With r²SCAN+rVV10 with HSE06 band edges, we obtain for La2Hf2O7(110) with a Co2MnSn(110) overlayer (remark: this method failed a lab check: a barrier's change between two metals on one substrate) a Schottky barrier to the conduction band of 2.35 eV and a Schottky barrier to the valence band of 3.56 eV.
Calculations on Fm-3m NbN(100) on P-4m2 AlGaAs2(112) [zincblende (110)] with r²SCAN+rVV10 (remark: this method failed a lab check: work of separation) yield a work of interfacial separation of 1.15 J/m².
Calculations on the junction between In0.0625Ga0.9375As0.75Sb0.25 and In0.25Ga0.75As0.625Sb0.375, coherently strained to (001)-oriented InP with HSE06 + spin-orbit coupling yield a conduction band discontinuity ΔE_c (positive if higher in In0.25Ga0.75As0.625Sb0.375) of 0.020 eV, a valence band discontinuity ΔE_v (positive if higher in In0.0625Ga0.9375As0.75Sb0.25) of -0.106 eV, a calculated band gap E_g of In0.0625Ga0.9375As0.75Sb0.25 of 0.582 eV and a calculated band gap E_g of In0.25Ga0.75As0.625Sb0.375 of 0.496 eV.
Calculations on the junction between Al0.1875Ga0.8125As0.4375P0.5625 and AlP, coherently strained to (001)-oriented GaP0.9375Sb0.0625 with HSE06 + spin-orbit coupling yield a conduction band discontinuity ΔE_c (positive if higher in AlP) of -0.527 eV, a valence band discontinuity ΔE_v (positive if higher in Al0.1875Ga0.8125As0.4375P0.5625) of 0.804 eV, a calculated band gap E_g of Al0.1875Ga0.8125As0.4375P0.5625 of 1.950 eV and a calculated band gap E_g of AlP of 2.227 eV.
With r²SCAN+rVV10, we obtain for 1L PdS2 contacted by TaC(100) an ideal work of separation (unrelaxed) of 1.139 J/m², an interlayer distance of 2.641 angstrom, a work function Φ of the contact of 3.654 eV and a sheet-induced vacuum level shift of 0.819 eV.
Calculations on MgGeP2(110) with a LaZn5(10-10) overlayer with r²SCAN+rVV10 with HSE06 band edges (remark: this method failed a lab check: a barrier's change between two metals on one substrate) yield a Schottky barrier to the conduction band of 0.70 eV and a Schottky barrier to the valence band of 1.38 eV.
Calculations on Sb2Te3 on BiOI with r²SCAN+rVV10 yield an adhesion energy of 12.64 meV/Å^2, an interlayer distance of 3.727 angstrom and an interface dipole barrier of 0.074 eV.
Calculations on In(101)/BaF2(110) with r²SCAN+rVV10 yield an interfacial distance of 2.90 angstrom.